DFT results

formula	case	method	remark	energy difference from the polar Pca2_1 film, E − E_film(Pca2_1) [meV per formula unit]
Be-doped antipolar orthorhombic Pbca HfO₂ with 3.12% Be on the cation sites and 1.56% charge-compensating O vacancies on the O sites	coherent with the (111) plane of the polar phase at -2% biaxial strain, in its own most stable orientation, one SQS supercell (Hf₃₁BeO₆₃)	LDA	not checked against measurements	-21.4
Ba-doped polar orthorhombic Hf₀.₅Zr₀.₅O₂ (Pca2₁) with Ba on 3.12% of cation sites and charge-compensating vacancies on 1.56% of O sites	coherent with the (001) plane of the polar phase at +2% biaxial strain, in its own most stable orientation, one SQS supercell (Zr₁₆Hf₁₅BaO₆₃)	LDA	not checked against measurements	-14.9
Gd-doped polar orthorhombic Hf₀.₅Zr₀.₅O₂ (Pca2₁) with Gd on 12.5% of cation sites and charge-compensating vacancies on 3.12% of O sites	coherent with the (111) plane of the polar phase at 0% biaxial strain, in its own most stable orientation, one SQS supercell (Hf₁₄Zr₁₄Gd₄O₆₂)	LDA	not checked against measurements	0.0
t-Hf₀.₅Zr₀.₅O₂:Sr (P42/nmc) with 3.12% Sr on the cation sublattice and 1.56% charge-compensating V_O on the O sublattice	coherent with the (111) plane of the polar phase at +1% biaxial strain, in its own most stable orientation, one SQS supercell (Zr₁₆Hf₁₅SrO₆₃)	r²SCAN+rVV10	this method missed its lab check	32.9